Simulation summary

HSE06 hybrid DFT gives a Cr interstitial defect in ZnInGaO4 [R3m, rhombohedral] (remark: a lower state may be missing; less sure for a partly filled d or f shell; an unsure finite-size correction; the carriers may be the host's own; a charge may not be stable; the host's gap may be too narrow; the guest may have taken a host atom's site; this method missed its lab check) a transition level ε(+6/+4) measured from the VBM of 0.30 eV and a transition level ε(+6/+4) measured down from the CBM of 2.73 eV. r²SCAN+rVV10 predicts that MoCl5 on the clean bixbyite Y2O3(111) surface (non-dissociative adsorption, θ = 0.52 nm⁻²) (remark: at best metastable, as a reacted form is lower in r2SCAN+rVV10) has a closest bonding distance of adsorbate Cl to surface Y of 2.86 Å, a closest bonding distance of adsorbate Mo to surface O of 1.80 Å and a largest change in Mo-Cl bond length on adsorption of 0.348 Å. rev-vdW-DF2 gives the NiCl2* + SiH3* → NiCl* + SiH3Cl* step on the (111) surface of NiSi with mixed Ni/Si termination (remark: this method missed its lab check; a lower minimum lies just before the saddle; further bonds break past the saddle; the top lies below the separated reactants or products) an E_a relative to separately adsorbed reactants of 0.40 eV. r²SCAN+rVV10 gives regular Al–O bond near the interface between amorphous InGaZn4O7 and amorphous Al2O3 on top of it (1.3 Å into the amorphous Al2O3 from interface 2, total charge 0, reaction: among the atoms of Al-O + HF, a step that breaks Ga-O, In-O, Zn-F, Zn-O, O-Al, O-H, Al-O and Al-O and forms In-O, Zn-O, O-Al, O-H, O-Al, Al-O, Al-F and Al-F) (remark: one path at one site in one model; not checked against measurements) a reaction energy of 0.40 eV. rev-vdW-DF2 gives solid Zn(tBu)2 (molecular crystal in the Pnma structure, primitive cell containing 4 formula units) (remark: this method missed its lab check on differences between like compounds) a change in zero-point vibrational energy (ZPVE) upon sublimation of -1.9 kJ mol⁻¹. r²SCAN+rVV10 predicts that a short-circuited Ru(0001)/Hf0.5Zr0.5O2(111)/Ru(0001) capacitor with a polar Pca2_1 film (6 cation planes thick, ordered alloy, hcp Ru strained to fit the film, abrupt single-domain model, polarization counted from cubic fluorite, polarized from bottom to top, with one O vacancy in the outermost layer at the top interface, one per 45 Å², neutral cell, planes counted from the interface that the polarization points away from) (remark: not checked against measurements) has a mean net Bader charge on the cations of cation layer 1 of 2.57 e, a mean net Bader charge on the cations of cation layer 2 of 2.67 e, a mean net Bader charge on the cations of cation layer 3 of 2.67 e, a mean net Bader charge on the cations of cation layer 4 of 2.67 e, a mean net Bader charge on the cations of cation layer 5 of 2.67 e and a mean net Bader charge on the cations of cation layer 6 of 2.43 e. r²SCAN + Boltzmann transport with electron-phonon scattering predicts that HfCuGe2 [P4/nmm, tetragonal] (remark: this method missed its lab check on Hall coefficients for a constant mean free path) has an ordinary R_H (B ∥ a, B → 0, 295 K) of 4.18 ×10⁻¹⁰ m³/C, a 295 K low-field ordinary Hall coefficient (B along c, electrons negative, holes positive) of 0.328 ×10⁻¹⁰ m³/C, a directionally averaged low-field Hall coefficient R_0 at T = 295 K of 2.90 ×10⁻¹⁰ m³/C and a phonon-limited Hall mobility at 295 K from direction-averaged transport coefficients of 14 cm2/V·s. optB88-vdW//rev-vdW-DF2 predicts that the fragmentation of adsorbed CH2CO into CH2 and CO adspecies on Si-terminated CoSi2(111) (remark: the same calculation in rev-vdW-DF2 missed its lab check) has an activation energy from the adsorbed reactant of 1.06 eV and a saddle-point energy with respect to the gaseous reactant of -0.58 eV. r²SCAN-D4/SMD//B3LYP-D4 predicts that the Si–C bond-breaking reaction of Si(OH)2F-CH2SiH3 (a cluster modeling SiC or SiCO) with OH⁻ in water (with 3 extra explicit water molecules and 1 M etchant, via an associative route) (remark: this method missed its lab check) has an activation free energy at 25 °C (largest rise from the reactants or any earlier minimum) of 114.1 kJ mol⁻¹ and a log10 k (Eyring, per bond, k in s⁻¹, 25 °C, 1 M etchant) of -7.2. r²SCAN+rVV10 predicts that one Bi atom on free-standing monolayer 1H-WSe2 with a vacancy of one W and three of its Se neighbours (cut from the upper face) (where it lands from above) (remark: this method missed its lab check) has a Δz from the sheet mid-plane (positive upward) of 1.84 Å. HISS predicts that interstitial oxygen in amorphous indium gallium zinc oxide (In:Ga:Zn = 2:1:2) (at a site where it rests at charge 0 as a peroxide ion, with O bonded to Ga at 2.12 Å, In at 2.23 Å, and O bonded to Ga at 1.94 Å, Zn at 1.97 Å, Fermi level at the conduction band minimum, against ½O2) (remark: a learned potential made the glass; not checked against measurements, and a related check on crystals missed; one site in one model) has an E_f (q = 0) of 1.06 eV and an E_f (q = -2) of -1.08 eV. a collision-limit estimate on ωB97M-V//PBE0-D3(BJ) gives the gas-phase reaction SeF → Se + F (remark: not checked against measurements) an upper limit of log10 k∞ (k∞ in s⁻¹) at 200 °C of -21.5, an upper limit of log10 k∞ (k∞ in s⁻¹) at 300 °C of -15.1 and an upper limit of log10 k∞ (k∞ in s⁻¹) at 400 °C of -10.6. r2SCAN meta-GGA predicts that Th segregated at the Σ5 (310)[001] symmetric tilt grain boundary in fcc Ir (energetically preferred site, 0.94 nm² of boundary area per solute atom) has a shortest Th-Ir distance from the solute of 2.84 Å, a Q_Bader(Th solute) of 1.91 e and a Th solute Voronoi volume of 19.0 Å³. PBEsol ΔSCF on r²SCAN geometries predicts that Si-site Ga complexed with Si-site C in α-quartz SiO2 (charge -1, atom: O with 1 C at 1.33 Å and 1 Ga at 1.85 Å, 1.3 Å from the defect) (remark: such values missed their lab check) has a ΔE_B(O 1s) relative to the perfect crystal of -1.47 eV. rev-vdW-DF2 predicts that the reaction Al(CH3CH(CH2)CH3)2(acac)* → Al(CH3CH(CH2)CH3)(acac)* + CH3CH(CH2)CH3* on Al/Ni-terminated NiAl(110) (acac: acetylacetonate) (remark: this method missed its lab check) has an activation energy from the adsorbed reactant of 0.70 eV and a saddle-point energy with respect to the gaseous reactant of -0.51 eV. CCSD(T)//ωB97X-D3(BJ) gives the gas-phase dissociative ionization e⁻ + Zr(MeCp) → Zr + MeCp⁺ + 2 e⁻ (remark: not checked against measurements; a ground state's spin is unsure; an atom's spin-orbit lowering may be too small) a thermodynamic threshold energy at 0 K of 12.05 eV.